When K4U3NbO12 in Im-3m, #229 is calculated with r2SCAN+U, the largest spin moment within a sphere is 0.91 μB.
We ran DFT (r2SCAN) on MnRu5Si4 in P4/mmm and found that its largest spin moment within a sphere is 3.66 μB.
We ran r2SCAN+U+rVV10 on K2WCl4F2 in C2/m, #12 and found that its largest spin moment within a sphere is 0.87 μB.
When CaRh2As2 in I4/mmm is calculated with DFT (r2SCAN), the largest spin moment within a sphere is 0.29 μB.
We ran DFT (r2SCAN) on Cr3NiN in P2_1/m, #11 and found that its largest spin moment within a sphere is 2.43 μB and its best other order less best altermagnet is -118 meV per magnetic atom.
When MnPd3Cu4 in I4/mmm, #139 is calculated with DFT (r2SCAN), the largest spin moment within a sphere is 4.11 μB.
When Rb2TlUTe4 in P2/m, #10 is calculated with r2SCAN+rVV10, the largest spin moment within a sphere is 2.02 μB.
When BiGa2IrO8 in Cmmm is calculated with DFT (r2SCAN), the largest spin moment within a sphere is 0.79 μB.
We ran DFT (r2SCAN) on ZrTiV4 in I-4m2, #119 and found that its largest spin moment within a sphere is 0.71 μB, its mean spin splitting in the top 1 eV of filled states is 0.058 eV, its mean spin splitting in the bottom 1 eV of empty states is 0.083 eV, its largest spin polarisation of a current is 24 % and its best other order less best altermagnet is -0.4 meV per magnetic atom.
When GdAg2 in I4/mmm, #139 is calculated with DFT (r2SCAN), the largest spin moment within a sphere is 7.14 μB.
When Y3CSb in Cmcm is calculated with DFT (r2SCAN), the largest spin moment within a sphere is 0.08 μB.
We ran r2SCAN+U+rVV10 on CsZnCrCl6 in P312, #149 and found that its largest spin moment within a sphere is 2.74 μB.